Calculated properties

Q: What does M06-SX give for I6 Mg1 Sn2 [C2/m, monoclinic]?
A: The computed energy band gap is 2.9 eV.

Task: estimate the r2SCAN result for Co5 Ni1 Rh4 [P6̄m2, hexagonal] (+3% uniaxial strain along [11-20]).
Answer: density of electronic states g(E) within roughly 0.2 eV on either side of the Fermi level 0.980 states/eV per atom, spin polarization around the Fermi energy -23.40 % and largest single-site spin moment (m_max) 2.041 μ_B

Q: What does HSE06 give for Be1 Se4 Zn3 [P4̄3m, cubic] (-1.5% uniaxial strain along [001])?
A: The CBM effective mass is 0.16 m_0.

Q: What does LDA give for Cd4SnSe5 [I-4] (remark: doubtful)?
A: The orientationally averaged effective hole mass (harmonic average) is 4.978 m_0.

Task: estimate the LDA result for Al1 As3 Ga5 Sb3 [P3m1, trigonal].
Answer: ΔHf -0.2 eV atom⁻¹

Q: What does LDA give for a free-standing 2D crystal of S2 Ta1 (-1.2% uniaxial strain in its plane, at right angles to a shortest lattice vector)?
A: The work function is 6.2 eV.

Task: estimate the PBEsol result for Al2 Ga3 In2 P7 [R3m, rhombohedral] (+1.5% uniaxial strain along [1-100]).
Answer: orientationally averaged effective hole mass (harmonic average) 0.271 m_0, strain-induced change in total energy 1.679 meV/atom and σ (uniaxial, tension positive) 1.705 GPa

Task: estimate the rVV10 result for C₈H₁₀ClNO [P1̄, triclinic].
Answer: lowest Γ-point phonon frequency excluding acoustic modes (imaginary reported as negative) 63.43 cm-1

Q: What does HSE06 give for rocksalt AlN (-2% uniaxial strain along [110]) (remark: doubtful)?
A: The CBM effective mass is 0.38 m_0.

Experiment gives unstrained CaWO4 (I41/a) a density of 6060 kg/m³, or 6.06 g/cm³. Experiment gives unstrained CaWO4 (scheelite, I41/a) a = 5.243, c = 11.376 Å (single crystal, single-crystal X-ray diffraction).
Task: estimate the r2SCAN result for scheelite-type CaWO₄ (-3% uniaxial strain along [001]).
Answer: a 5.294 Å, c lattice constant 11.02 Å, mass density 6.192 g/cm^3, mean nearest-neighbor separation 1.899 Å, minimum distance from O to its nearest neighbors 1.799 Å and longest O–neighbour distance in the first coordination sphere 1.799 Å

Q: What does r2SCAN+rVV10 give for Ga1 Ge1 Mn6 [P4/mmm, tetragonal]?
A: The magnetization M is 0.4 μB/atom.

Task: estimate the PBEsol result for Ca1 H1 P1 Zn1 [P6₃mc, hexagonal].
Answer: CBM effective mass 0.39 m_0